Computed values

compound  space group  system  method  remark  result
AuIn₂  Fm3̄m  silver dopant on an indium site, 12.5% Ag substitution  HSE06  -  density of states within about 0.4 eV of the Fermi level 0.330 states/eV per atom
ScFeGe (001) surface  I4/mmm  12.5-Å-thick slab  r²SCAN  doubtful  work function 3.5 eV
SrRh2SiAs  I4mm  neutral H interstitial, 25-atom cell, from the pure elements  HSE06  doubtful: it includes the strain energy of another functional's geometry  formation energy 0.5 eV
Sr4Zn  I4/m  (101) surface, 7.5 Å film  r²SCAN  -  work function 2.5 eV
CoPtNi₂Al₂  P4mm  zinc dopant on a cobalt site, 1/4 substitution  r2SCAN+rVV10  -  density of states within about 0.4 eV of the Fermi level 0.620 states/eV per atom; spin polarisation near the Fermi level -15.99 %; net spin moment of the cell 4.271 μB; largest spin moment on one atom 1.608 μB
NiNb2S6  C2/m  neutral Nb interstitial, 27-atom cell  r²SCAN  -  density of states within about 0.4 eV of the Fermi level 0.287 states/eV per atom
Mg₂Au₄CuSn  R3̄m  -  PBEsol  without LO-TO splitting  highest zone-center phonon 241 cm-1
Pt2PdZn4  I4/mmm  neutral Zn-on-Pt antisite, 28-atom cell  HSE06  -  density of states within about 0.4 eV of the Fermi level 0.232 states/eV per atom